Simulation summary

We ran DD-PBE0 on HSE06 geometries on the aluminum–aluminum complex (Al_{Si}–Al_{Si}) in 4H-SiC (4H, charge 0, S = 1, kk configuration (both on quasi-cubic Si sites), approximately Cs symmetry) (remark: such values missed their lab check; the ground state is unsure; probably depends on the cell's size; not corrected for spin contamination; values under 150 MHz may be the supercell's) and found that its ZFS parameter D (spin-spin only) is 1330 MHz and its unsigned ZFS E value (electron spin dipolar term only) is 92 MHz.
When vacancy-mediated germanium diffusion in WSi₂ (I4/mmm) (on the Si sublattice, in a pair with one Si vacancy) is calculated with r2SCAN meta-GGA (remark: not checked against measurements; activation energies built on it missed their lab check), the activation energy for migration within the (001) plane is 0.81 eV, the upper limit on the migration energy for diffusion in all three dimensions is 1.52 eV and the highest transition-state energy among the impurity hops, referenced to the ground-state impurity–vacancy complex is 0.57 eV.
We ran PBEsol on HSE06 geometries on an O vacancy (charge 0; 3.5 Å into the amorphous HfO2 from the SiO2/HfO2 interface nearest the channel's upper face; nearest its centre are Hf at 2.0 Å, Hf at 2.0 Å and Hf at 2.2 Å) in a stack of HfO₂/SiO₂ gate stack on Si(001) (remark: atoms' shifts narrowly missed their lab check; one small model of the interface) and found that its initial-state contribution to the defect-induced Hf 4f binding-energy shift ΔEB of an individual atom 2.0 Å from the defect center (algebraically lower of 2 distinct shifts at that distance) is -0.16 eV, its initial-state Hf 4f BE shift due to the defect for the atom with the higher of 2 distinct values 2.0 Å from its center is -0.04 eV, its defect-induced Hf 4f BE shift in the initial-state approximation (one atom, 2.2 Å from the defect center) is -0.09 eV, its defect-induced O 1s BE shift in the initial-state approximation (one atom, 2.5 Å from the defect center) is 0.15 eV, its initial-state contribution to the defect-induced O 1s binding-energy shift ΔEB, averaged over 2 atoms at a distance of 2.6 Å from the defect center is 0.10 eV and its defect-induced O 1s BE shift in the initial-state approximation (one atom, 2.7 Å from the defect center) is 0.12 eV.
We ran rev-vdW-DF2 on Mn-for-Si substitutional defect at the coincidence heterointerface between C54 TiSi₂(001) and two stacked graphene sheets (0.59 nm² of interface per solute atom, supercell of 1:4 surface unit cells, rotated 0.1°, graphene strain -2.8% and -3.4%, cell setting with a shortest and c longest) (remark: not checked against measurements; an idealized interface, with no sites tried inside the graphene) and found that its minimum segregation energy over all sites, relative to a substitutional site in bulk TiSi₂ (negative if bound) is -1.75 eV.
When the third TS in the aqueous-phase Zr-O bond cleavage of ZrF₃-OZr(OH)₃ (a cluster model of ZrO₂) by H₂O₂ without breaking its O-O bond (3 further explicit waters, etchant at 1 mol/L, a path on which the metal first binds the new group; at this point: H transfer) is calculated with B3LYP-D4/C-PCM, the Zr–O(leaving group) distance is 2.271 Å and the unsigned wavenumber of the imaginary mode is 638 cm^-1.
When an O atom (bonded to 2 In, 1 Ga and 1 Zn; 2.84 Å from the defect) at an O vacancy holding one H (charge +1; as H on metal; the missing O was bonded to 1 Ga and 3 Zn; nearest metals Zn at 1.8 Å, Zn at 1.8 Å, Zn at 2.2 Å, Ga at 2.7 Å and Zn at 3.3 Å) in amorphous indium gallium zinc oxide with an atomic ratio of In:Ga:Zn = 1:1:2 is calculated with LAK on r2SCAN geometries (remark: such values missed their lab check; a learned potential made the glass), the NQCC C_Q for ¹⁷O is -3.18 MHz.
When gaseous GaMe2(OPh) (name: dimethyl(phenoxo)gallium) is calculated with G0W0@ωB97X-D3(BJ)//ωB97X-D3(BJ) (remark: not checked against measurements), the binding energy of occupied level 8 counted down from the HOMO, degenerate levels counted once is 13.8 eV, the binding energy of occupied level 9 counted down from the HOMO, degenerate levels counted once is 14.1 eV, the binding energy of occupied level 10 counted down from the HOMO, degenerate levels counted once is 14.2 eV, the binding energy of occupied level 11 counted down from the HOMO, degenerate levels counted once is 14.2 eV, the binding energy of occupied level 12 counted down from the HOMO, degenerate levels counted once is 14.8 eV and the binding energy of occupied level 13 counted down from the HOMO, degenerate levels counted once is 15.2 eV.
We ran LAK + Landauer transport on Mg at the Σ11 STGB (boundary plane (113), tilt axis [11̄0]) in fcc Rh (solute in place of Rh, solute density per area 8.35 nm⁻²) (remark: the same calculation in r2SCAN missed its lab check on pure metals' clean boundaries; may not be converged) and found that its change in specific resistance relative to the clean grain boundary is 0.517 fΩ m², its areal resistance is 0.703 fΩ m², its electron reflection coefficient R (mean) is 62.6 % and its G/A (Landauer) is 0.8905 ×10¹⁵ S/m².
We ran HSE06 on r2SCAN geometries on an O atom (bonded to 2 In and 3 Zn; 3.96 Å from the defect) at an O vacancy (charge +2; the missing O was bonded to 2 In and 2 Zn; nearest metals In at 2.4 Å, In at 2.5 Å, Zn at 2.6 Å, Zn at 2.6 Å and Zn at 3.4 Å) in amorphous In-Zn oxide (In:Zn = 1:5) (remark: such values missed their lab check; a learned potential made the glass) and found that its NQCC C_Q for ¹⁷O is -1.10 MHz.
We ran r2SCAN meta-GGA on interstitially incorporated Ni in amorphous La₂Hf₂O₇ (total charge +1, EF halfway between the band edges, sample mean over cells with the metal at each cell's lowest-energy site) (remark: not checked against measurements; a learned potential made the glass) and found that its E_sol (ref. bulk Ni) is 1.02 eV and its solution energy relative to a free Ni atom is -3.57 eV.
When an isolated Au adatom on Ag(110) is calculated with RPBE (remark: the same calculation in r2SCAN+rVV10 missed its lab check on barriers), the lowest hopping diffusion barrier is 0.307 eV, the activation energy for adatom hopping in the second easiest direction is 0.706 eV and the energy barrier for the exchange mechanism with a surface atom is 0.242 eV.
We ran r2SCAN on r2SCAN+rVV10 geometries on a Ta atom (bonded to 5 Cl, and to 4 Al of the surface) of intact adsorbed TaCl5 on bare Al(111) (coverage 0.91 per nm²) and found that its Bader charge on Ta in the ground state is 1.50 e, its final-state Bader charge of Ta, including the core-hole charge is 0.81 e and its Bader electrons gained by the adsorbate upon core-hole creation (overestimates the charge transfer) is 1.48.
We ran ωB97X-D3(BJ) on the product complex of the gas-phase silylation Co(acac)2 + Si2H6 → Co(SiH3)(acac) + SiH3OC(CH3)(CHC(CH3)(O)) (quartet; acac: acetylacetonate) and found that its Si–O distance (bond formed in the reaction) is 1.69 Å and its Mayer bond order for the silicon–oxygen bond established in the course of the reaction is 0.93.
We ran r2SCAN+rVV10 on a surface Ta atom (bonded to H and 10 Ta; level with the adsorbate-free surface's top heavy atom; one of 2 alike) beside the adsorbed product of the step OMe* → H2C=O* + H* (earlier: OMe is adsorbed alone) on bare Ta(110) (coverage 0.81 per nm²) (remark: the product may have lower forms) and found that its internuclear distance of the tantalum-hydrogen bond is 2.04 Å, its smallest bond length d(Ta–Ta) is 2.78 Å and its longest Ta–Ta bond is 3.30 Å.
When antipolar orthorhombic (Pbca) HfO2 with Ba on 3.12% of the cation sites and Mo on 3.12% of the cation sites (stress-free, one quasi-random Hf30BaMoO64 cell) is calculated with DFT (PBEsol) (remark: not checked against measurements), the relative energy (polar Pca2_1 phase = 0) is -19.4 meV per formula unit.
When the vacancy–sulfur complex (Vac_{Ga}–S_{O}) in beta-Ga₂O₃ (C2/m) (Ga site: 4-fold O coordination, mean distance 1.84 Å, O site: 3-fold Ga coordination, mean distance 1.87 Å, net moment 1 μB (q = +2) and 0 μB (q = +1), metastable geometry for q = +1) is calculated with DD-r2SCAN (remark: it has rearranged away from the named sites; one charge is never the lowest (negative U); the same atoms are lower as another defect; the host also self-traps holes; such values missed their lab check), the emission bandwidth at 0 K for hole capture by a center of charge +1 is 0.55 eV.